Compound; Case; Functional; Remark; ΔE_rem (minimum over sites found, any ligands supplied by the surface) [eV]
Ge(111):H (one H per top Ge atom) after 4.8 nm⁻² of the H is displaced by Br; removal of one surface atom as GeBr2(g), lateral cell area of 1.25 nm²; r2SCAN+rVV10; "not checked against measurements; an upper bound"; 4.23